{"compound": "ReSeS", "space_group": "P-1", "system": "temperature: 300, mass of: S, mass: 79.0", "method": "Boltzmann equation in r²SCAN+rVV10, with S's mass set to 79", "off-diagonal share of the phonon thermal conductivity at 300 K from r2SCAN Boltzmann transport with one atomic species assigned a different mass [%]": 0.00, "r2SCAN BTE 4ph share of heat-carrying phonon scattering at T = 300 K with mass substitution on one element [%]": 2.0, "phonon MFP at 50% κL accumulation at 300 K from the r2SCAN BTE with the atomic mass of one element modified [nm]": 132.8, "lattice thermal conductivity along the a axis at 300 K from the Boltzmann transport equation in r2SCAN with the atomic mass of one element changed [W/m·K]": 38.31, "κL along b at 300 K (r2SCAN, phonon BTE, modified mass for one element) [W/m·K]": 32.39, "c-axis lattice thermal conductivity at 300 K from the Boltzmann transport equation in r2SCAN with the atomic mass of one element altered [W/m·K]": 4.98}
{"compound": "GaAl4P5", "space_group": "Cmc21", "system": "temperature: 300, grain: 20, mass of: Ga, mass: 27.0", "method": "Boltzmann equation in r²SCAN+rVV10, with Ga's mass set to 27", "off-diagonal share of the phonon thermal conductivity at 300 K from r2SCAN Boltzmann transport with one atomic species assigned a different mass [%]": 1.40, "r2SCAN BTE 4ph share of heat-carrying phonon scattering at T = 300 K with mass substitution on one element [%]": 8.9, "phonon MFP at 50% κL accumulation at 300 K from the r2SCAN BTE with the atomic mass of one element modified [nm]": 319.4, "lattice thermal conductivity along the a axis at 300 K from the Boltzmann transport equation in r2SCAN with the atomic mass of one element changed [W/m·K]": 67.60, "κL along b at 300 K (r2SCAN, phonon BTE, modified mass for one element) [W/m·K]": 84.30, "c-axis lattice thermal conductivity at 300 K from the Boltzmann transport equation in r2SCAN with the atomic mass of one element altered [W/m·K]": 80.20}
{"compound": "ZnB2S4", "space_group": "I-4", "system": "temperature: 300, mass of: Zn, mass: 9.0", "method": "Boltzmann equation in r²SCAN, with Zn's mass set to 9", "off-diagonal share of the phonon thermal conductivity at 300 K from r2SCAN Boltzmann transport with one atomic species assigned a different mass [%]": 0.28, "r2SCAN BTE 4ph share of heat-carrying phonon scattering at T = 300 K with mass substitution on one element [%]": 2.7, "phonon MFP at 50% κL accumulation at 300 K from the r2SCAN BTE with the atomic mass of one element modified [nm]": 131.8, "lattice thermal conductivity along the a axis at 300 K from the Boltzmann transport equation in r2SCAN with the atomic mass of one element changed [W/m·K]": 33.85, "κL along b at 300 K (r2SCAN, phonon BTE, modified mass for one element) [W/m·K]": 33.85, "c-axis lattice thermal conductivity at 300 K from the Boltzmann transport equation in r2SCAN with the atomic mass of one element altered [W/m·K]": 43.43}